When the point defect Hf_Ga in InGaZnO₄ (IGZO) (No. 10) (Ga and Zn ordered in rows, charge +1, atom: Ga with 5 O at 1.87 to 2.41 Å, 3.2 Å from the defect) is calculated with PBEsol ΔSCF on r²SCAN geometries (remark: such values missed their lab check, which had only other elements), the Ga 2p binding energy shift with respect to the pristine bulk is 0.51 eV.